Compound & Case & Functional & Remark & Result \\
\hline
bare Ta(110) & surface Ta atom (bonded to 10 Ta, and to 2 O of the adsorbate; 0.1 Å above the adsorbate-free surface's top heavy atom) beside reacted H2O2 (split into 2 × OH (on Ta)), coverage 0.81 per nm² & RPBE ΔSCF on r²SCAN+rVV10 geometries & other products may be lower & Ta 4f7/2 binding energy (referenced to the Fermi level, calibrated to one measured line) 22.33 eV; tantalum 4f7/2 core-electron binding energy shift (ΔCEBE) from the same level in the substrate 0.76 eV \\
bare cubic TaN(100), distorted & surface Ta atom (bonded to 5 N, and to I of the adsorbate; 0.6 Å below the adsorbate-free surface's top heavy atom; one of 2 alike) beside intact adsorbed SiH2I2, coverage 0.65 per nm² & PBEsol ΔSCF on r²SCAN+rVV10 geometries & its lab check passed, but had no case like this; the thin slab distorts; the surface is metastable, as it has a lower form; the slab is probably too thin, so it may be 0.4 eV off; its calibration, in a metal, may not carry over; at best metastable, as a reacted form is lower & Ta 4f7/2 binding energy (referenced to the Fermi level, calibrated to one measured line) 23.71 eV \\